{"formula": "NiCo2Al3", "sg": "P4/mmm, #123", "xc": "DFT-r2SCAN", "lowest optical phonon at the zone centre (negative if imaginary) [cm⁻¹]": 167.7}
{"formula": "Zr3S3Se2Te", "sg": "R3, #146", "xc": "HSE06+D3(BJ)", "volume [Å³ per atom]": 23}
{"formula": "Rh3P3I5Br", "sg": "P31m, #157", "xc": "rVV10", "volume [Å³ per atom]": 26}
{"formula": "CuPt-ordered Ga2PAs", "sg": "R3m", "case": "+1% biaxial strain in the (0001) plane, other dimensions held", "xc": "DFT-r2SCAN", "energy relative to the unstrained cell [meV/atom]": 2.444, "mean in-plane stress, positive in tension [GPa]": 1.945}
{"formula": "Co2Zn2Ge", "sg": "P-3m1, #164", "xc": "optPBE-vdW", "volume [Å³ per atom]": 14}
{"formula": "VIrRhZn", "sg": "Imm2, #44", "xc": "DFT-r2SCAN", "calculated band gap [eV]": 0.0}
{"formula": "CsKGa2S4", "sg": "I422", "xc": "PET-OMAD-S (machine-learned potential)", "formation energy [eV per atom]": -1.0}
{"formula": "TaMo2Pt", "sg": "Ama2, #40", "xc": "optB88-vdW", "calculated band gap [eV]": 0.0}